When indium aluminum antimonide (In2AlSb3) in I-4m2, no. 119 is calculated with GGA-PBEsol, the shear modulus (Hill average) is 23.06 GPa, the Young's modulus (Hill average) is 59.26 GPa, the elastic constant C11 is 81.55 GPa, the elastic constant C12 is 21.42 GPa and the elastic constant C13 is 35.43 GPa.